Calculations on the Ba1 O3 Rh1 Sr1(100) surface [C2/m, no. 12] (6.5 Å thin film) with HSE (remark: doubtful: it includes the strain energy of another functional's geometry) yield an E_surf of 0.55 J/m². With GGA-PBEsol, we obtain for the Sb1 Sr2(100) surface [I4/mmm, no. 139] (4.9 Å thin film) an E_surf of 0.43 J/m². Calculations on the Al1 Pt5(110) surface [C2/m, no. 12] (10.9 Å thin film) with r2SCAN+SOC (remark: doubtful: it includes the strain energy of another functional's geometry) yield an E_surf of 1.93 J/m². Calculations on the Pd1 V5(110) surface [C2/m, no. 12] (11.4 Å thin film) with MEAM (force field) yield an E_surf of 2.48 J/m². Calculations on the Ag7 Cu3(110) surface [P4/mmm, no. 123] (8.1 Å thin film) with HSE (remark: doubtful: it includes the strain energy of another functional's geometry) yield an E_surf of 0.96 J/m². Calculations on the Hf1 Pd1 Si1(010) surface [P2₁/m, no. 11] (7.8 Å thin film) with rev-vdW-DF2 (remark: doubtful: it includes the strain energy of another functional's geometry) yield an E_surf of 2.51 J/m². Calculations on the (101) surface of CaY4Rh5 [P4/mmm] (10.0 Å film) with optB88-vdW (remark: doubtful: it includes the strain energy of another functional's geometry) yield an E_surf of 1.90 J/m². Calculations on the Mo4 Ta5 V1(101) surface [P4/mmm, no. 123] (9.4 Å thin film) with SevenNet-0 (machine-learned potential) yield an E_surf of 3.10 J/m². With optB88-vdW, we obtain for the (101) surface of Hf4CuGa [P4/mcc] (4.0 Å film) (remark: doubtful: it includes the strain energy of another functional's geometry) an E_surf of 1.92 J/m². In the lab, GaP (F-43m) shows a surface energy of 1.5 J/m² (single crystal, (110) face, indentation bend fracture). Calculations on the rocksalt GaP(001) surface [Fm-3m, no. 225] (5.1 Å thin film) with GGA-PBEsol yield an E_surf of 0.51 J/m². Calculations on the Ag1 Ca5 Pd4(101) surface [P4/mmm, no. 123] (13.7 Å thin film) with HSE (remark: doubtful: it includes the strain energy of another functional's geometry) yield an E_surf of 1.10 J/m². With MEAM (force field), we obtain for the (100) surface of MoPt4 [I4/m] (6.2 Å film) an E_surf of 2.68 J/m².